Calculated properties

## C$_{14}$H$_{14}$BrNO$_5$ [P2$_1$], self-trapped hole (STH)
r2SCAN+rVV10 results
polaron self-trapping energy: 0.11 eV
energy level above the valence band maximum: 0.36 eV
lattice deformation energy: 0.25 eV